Computed values

Formula & Case & Method & Remark & Result \\
\hline
bare Mo(110) & surface Mo atom (bonded to 10 Mo, and to 2 O of the adsorbate; 0.2 Å above the adsorbate-free surface's top heavy atom) beside intact adsorbed Ru(acac)3, coverage 0.65 per nm² & RPBE ΔSCF on r²SCAN+rVV10 geometries & its lab check passed, but had no case like this; partly dissociated, with a bond stretched by over 18%; at best metastable, as a reacted form is lower & Mo 3d5/2 binding energy (referenced to the Fermi level, calibrated to one measured line) 227.98 eV; ΔE$_B$(Mo 3d5/2) relative to the substrate line 0.08 eV \\
F diffusion along the Σ11 (332)[1-10] symmetric tilt grain boundary in bcc W & - & RPBE & the same calculation in r2SCAN missed its lab check & Q = E$_f$ + E$_m$ along [1$\bar{1}$0] (E$_f$ = 0 if no defect must form) 2.39 eV; Q = E$_f$ + E$_m$ along [11$\bar{3}$] (E$_f$ = 0 if no defect must form) 0.93 eV; activation energy difference relative to bulk diffusion, along the easiest direction -0.21 eV; difference between grain-boundary and bulk activation energies plus segregation energy (lowest-barrier direction) -2.92 eV \\